First-principles data

- amorphous ternary oxide containing indium and gallium in a mole ratio of 2 to 1, In atom (with a share of the trapped electrons; neighbours O at 2.16, 2.19, 2.20 and 2.30 Å; nearest metal In at 2.77 Å; 4.82 Å from the defect) at interstitial H (charge -1; as a hydroxyl; nearest metals In at 2.4 Å, In at 2.5 Å, In at 2.5 Å, In at 2.6 Å and Ga at 3.0 Å): r²SCAN ΔSCF (remark: not checked against measurements; a learned potential made the glass; metals trap two of the electrons, and in HSE06 such forms are almost never as stable as charge +1; includes a lasting rearrangement of the glass; without the cell's charged background, about 0.2 eV higher per unit of positive charge) core-level In 3d binding-energy shift (relative to its element's mean in the defect-free film) -0.15 eV
- amorphous oxide with a metal composition of In:Ga:Zn = 4:1:1, In atom (with a share of the trapped electrons; neighbours O at 2.08, 2.13, 2.27 and 2.44 Å; nearest metal In at 2.90 Å; 1.73 Å from the defect) at an O vacancy (charge 0; the missing O was bonded to 3 In; nearest metals In at 1.7 Å, In at 2.1 Å, In at 2.5 Å, In at 3.1 Å and In at 3.1 Å): HSE06 ΔSCF on r²SCAN geometries (remark: not checked against measurements; a learned potential made the glass; it may ionize in a larger cell) core-level In 3d binding-energy shift (relative to its element's mean in the defect-free film) -0.32 eV
- amorphous In-Ga-Zn oxide (In:Ga:Zn = 3:1:1), In atom (with a share of the trapped electrons; neighbours O at 2.15, 2.17 and 2.26 Å; nearest metal Zn at 2.52 Å; 2.68 Å from the defect) at interstitial H (charge -1; as a hydroxyl; nearest metals In at 2.4 Å, In at 2.7 Å, In at 2.7 Å, In at 3.0 Å and Ga at 3.2 Å): LAK ΔSCF on r²SCAN geometries (remark: not checked against measurements; a learned potential made the glass; the structure isn't a minimum in HSE06; it may ionize in a larger cell; metals trap two of the electrons, and in HSE06 such forms are almost never as stable as charge +1; without the cell's charged background, about 0.2 eV higher per unit of positive charge) core-level In 3d binding-energy shift (relative to its element's mean in the defect-free film) -0.33 eV
- amorphous oxide with a metal composition of In:Ga:Zn = 10:1:1, In atom (with a share of the trapped electrons; neighbours O at 2.12, 2.12, 2.23 and 2.23 Å; nearest metal In at 2.88 Å; 3.61 Å from the defect) at an O vacancy (charge 0; the missing O was bonded to 3 In; nearest metals In at 2.1 Å, In at 2.2 Å, In at 2.8 Å, In at 3.6 Å and In at 3.6 Å): HSE06 ΔSCF on r²SCAN geometries (remark: not checked against measurements; a learned potential made the glass; it may ionize in a larger cell; includes a lasting rearrangement of the glass) core-level In 3d binding-energy shift (relative to its element's mean in the defect-free film) -0.25 eV
- amorphous ternary oxide containing indium and gallium in a mole ratio of 1 to 1, In atom (with a share of the trapped electrons; neighbours O at 2.05, 2.10 and 2.13 Å; nearest metal In at 2.75 Å; 1.56 Å from the defect) at an O vacancy with one H 2.5 Å away (charge -1; as H on metal; the missing O was bonded to 3 In; the metals nearest to the vacant site are In at 1.6 Å, In at 1.9 Å, In at 2.2 Å, Ga at 3.2 Å and In at 3.5 Å): r²SCAN ΔSCF (remark: not checked against measurements; a learned potential made the glass; metals trap two of the electrons, and in HSE06 such forms are almost never as stable as charge +1; without the cell's charged background, about 0.2 eV higher per unit of positive charge) core-level In 3d binding-energy shift (relative to its element's mean in the defect-free film) -0.55 eV
- amorphous oxide with a metal composition of In:Ga:Zn = 2:1:2, In atom (with a share of the trapped electrons; neighbours O at 2.11, 2.13, 2.14 and 2.39 Å; nearest metal Ga at 3.00 Å; 1.9 Å from the defect) at an O vacancy (charge 0; the missing O was bonded to 2 In and 2 Ga; nearest metals In at 1.9 Å, Ga at 2.1 Å, Ga at 2.2 Å, In at 2.4 Å and Zn at 2.9 Å): LAK ΔSCF on r²SCAN geometries (remark: not checked against measurements; a learned potential made the glass; it may ionize in a larger cell) core-level In 3d binding-energy shift (relative to its element's mean in the defect-free film) -0.95 eV
- amorphous ternary oxide containing indium and zinc in a mole ratio of 1 to 1, In atom (with a share of the trapped electrons; neighbours O at 2.14, 2.18, 2.25 and 2.38 Å; nearest metal In at 3.00 Å; 1.71 Å from the defect) at an O vacancy with one H 2.2 Å away (charge -1; as H on metal; the missing O was bonded to 2 In and 1 Zn; the metals nearest to the vacant site are Zn at 1.7 Å, In at 1.7 Å, In at 1.9 Å, Zn at 3.1 Å and Zn at 3.5 Å): HSE06 ΔSCF on r²SCAN geometries (remark: not checked against measurements; a learned potential made the glass; it may ionize in a larger cell; metals trap two of the electrons, and in HSE06 such forms are almost never as stable as charge +1; without the cell's charged background, about 0.2 eV higher per unit of positive charge) core-level In 3d binding-energy shift (relative to its element's mean in the defect-free film) -0.47 eV
- romarchite (tin monoxide), V_O–In_Sn pair, charge -1, atom: In with 3 O at 2.35 to 2.38 Å, part of the defect: r²SCAN ΔSCF (remark: such values missed their lab check, which had only other elements) core-level In 3d binding-energy shift (relative to In on Sn's site at charge -1) -0.04 eV, initial-state part of the In 3d shift (relative to In on Sn's site at charge -1) 0.13 eV, final-state (screening) part of the In 3d shift (relative to In on Sn's site at charge -1) -0.17 eV
- germanium-I, In_Ge–C_Ge pair, at the measured lattice, charge -1, atom: In with 1 C at 2.27 Å and 3 Ge at 2.60 to 2.61 Å, part of the defect: PBEsol ΔSCF on r²SCAN geometries (remark: such values missed their lab check, which had only other elements; one k-point can split like atoms by about 0.3 eV) core-level In 3d binding-energy shift (relative to In on Ge's site at charge -1) 0.22 eV
- amorphous In-Ga oxide (In:Ga = 1:2), In atom (neighbours O at 2.07, 2.08, 2.11, 2.12 and 2.26 Å; nearest metal Ga at 3.02 Å; 2.19 Å from the defect) at an O vacancy (charge +2; the missing O was bonded to 2 In and 1 Ga; nearest metals Ga at 2.1 Å, In at 2.2 Å, In at 2.4 Å, Ga at 2.9 Å and Ga at 3.4 Å): r²SCAN ΔSCF (remark: not checked against measurements; a learned potential made the glass; without the cell's charged background, about 0.2 eV higher per unit of positive charge) core-level In 3d binding-energy shift (relative to its element's mean in the defect-free film) -0.05 eV
- amorphous InGaZnO4 of low density (5.24 g/cm³), metal with a share of the trapped electrons at interstitial H (charge -1; with two electrons trapped on metals): LAK ΔSCF on r²SCAN geometries (remark: not checked against measurements; a learned potential made the glass; without the cell's charged background, about 0.2 eV higher per unit of positive charge; some sites may ionize in a larger cell; some sites aren't minima in HSE06; most sites include a lasting rearrangement of the glass; most sites are probably less stable than at charge +1) core-level In 3d binding-energy shift (relative to its element's mean in the defect-free film, mean over 37 sites where that is In) -0.37 eV, core-level In 3d binding-energy shift (relative to its element's mean in the defect-free film, lowest of 37 sites where that is In) -1.24 eV, core-level In 3d binding-energy shift (relative to its element's mean in the defect-free film, highest of 37 sites where that is In) 0.38 eV, core-level In 3d binding-energy shift (relative to its element's mean in the defect-free film, mean over the 14 sites where it's bonded to 4 O) -0.40 eV
- amorphous In-Zn oxide (In:Zn = 5:1), In atom (with a share of the trapped electrons; neighbours O at 2.06, 2.21, 2.22 and 2.24 Å; nearest metal In at 3.01 Å; 1.94 Å from the defect) at an O vacancy (charge 0; the missing O was bonded to 3 In; nearest metals In at 1.8 Å, In at 1.9 Å, In at 2.4 Å, Zn at 3.0 Å and In at 3.8 Å): LAK ΔSCF on r²SCAN geometries (remark: not checked against measurements; a learned potential made the glass) core-level In 3d binding-energy shift (relative to its element's mean in the defect-free film) -0.22 eV
- wurtzite GaN (P63mc), F on N's site next to In on Ga's site, charge +2, atom: In with 3 N at 2.06 to 2.07 Å and 1 F at 2.27 Å, part of the defect: PBEsol ΔSCF on r²SCAN geometries (remark: such values missed their lab check, which had only other elements) core-level In 3d binding-energy shift (relative to In on Ga's site at charge 0) 1.46 eV
- amorphous In2O3, In atom (with a share of the trapped electrons; neighbours O at 2.21, 2.23, 2.26, 2.26 and 2.53 Å; nearest metal In at 3.12 Å; 1.76 Å from the defect) at an O vacancy (charge 0; the missing O was bonded to 4 In; nearest metals In at 1.8 Å, In at 1.9 Å, In at 2.2 Å, In at 2.9 Å and In at 3.5 Å): LAK ΔSCF on r²SCAN geometries (remark: not checked against measurements; a learned potential made the glass; it may ionize in a larger cell) core-level In 3d binding-energy shift (relative to its element's mean in the defect-free film) -0.12 eV
- amorphous oxide with a metal composition of In:Ga:Zn = 1:3:2, In atom (with a share of the trapped electrons; neighbours O at 2.10, 2.21, 2.23 and 2.56 Å; nearest metal Zn at 2.57 Å; 2.73 Å from the defect) at interstitial H (charge -1; as a hydroxyl; nearest metals Zn at 2.4 Å, Zn at 2.4 Å, Zn at 2.4 Å, Ga at 2.6 Å and In at 2.7 Å): r²SCAN ΔSCF (remark: not checked against measurements; a learned potential made the glass; metals trap two of the electrons, and in HSE06 such forms are almost never as stable as charge +1; includes a lasting rearrangement of the glass; without the cell's charged background, about 0.2 eV higher per unit of positive charge) core-level In 3d binding-energy shift (relative to its element's mean in the defect-free film) -0.83 eV
- amorphous In-Ga-Zn oxide (In:Ga:Zn = 3:1:2), In atom (with a share of the trapped electrons; neighbours O at 2.14, 2.14, 2.23, 2.56 and 2.62 Å; nearest metal In at 3.05 Å; 1.74 Å from the defect) at an O vacancy with one H 2.0 Å away (charge -1; as H on metal; the missing O was bonded to 3 In; the metals nearest to the vacant site are In at 1.7 Å, In at 1.7 Å, In at 2.2 Å, Ga at 3.6 Å and Ga at 3.6 Å): HSE06 ΔSCF on r²SCAN geometries (remark: not checked against measurements; a learned potential made the glass; metals trap two of the electrons, and in HSE06 such forms are almost never as stable as charge +1; without the cell's charged background, about 0.2 eV higher per unit of positive charge) core-level In 3d binding-energy shift (relative to its element's mean in the defect-free film) -0.53 eV